First-principles data

1. AgMgVSO3 (space group #1): r2SCANh theoretical band gap 2.9 eV
2. BaZnGe (space group #194): hybrid DFT (HSE06) theoretical band gap 0.0 eV
3. Mn2GeSe4 (space group Cmmm): HISS (remark: not the ground state; doubtful) theoretical band gap 0.7 eV
4. brownmillerite Sr2In2O5 (space group Ima2), +1% uniaxial strain along [001]: LMBJ theoretical band gap 2.9 eV
5. In2Ga2Al2Sb5As (space group #1): DFT (r2SCAN) theoretical band gap 0.5 eV
6. Y6O (space group #162): HSE12 theoretical band gap 0.0 eV
7. SiGeO4 (space group #18): hybrid DFT (HSE06) theoretical band gap 5.5 eV
8. Mg2SeS (space group P-4m2), 2 + 2 superlattice: B1WC theoretical band gap 3.8 eV
9. La2PdPtIn2Ga4 (space group #21): MS-PBEl theoretical band gap 0.0 eV
10. zinc-blende CdTe (space group F-43m), +3% uniaxial strain along [001], other dimensions held: PBEsol+D3(BJ) theoretical band gap 0.6 eV; vs observed: unstrained CdTe (β, F-43m): band gap = 1.44 eV (300 K)
11. SiTe2 (space group #122): hybrid DFT (HSE06) theoretical band gap 1.8 eV
12. Zr3S5Se (space group #8), on the lattice of Sn3S5Se: HSEsol theoretical band gap 1.5 eV